First-principles data

Task: estimate the SCAN result for ordered W$_{0.25}$Mo$_{0.75}$Te$_2$ (space group Pm).
Answer: calculated band gap E$_g$ 0.00 eV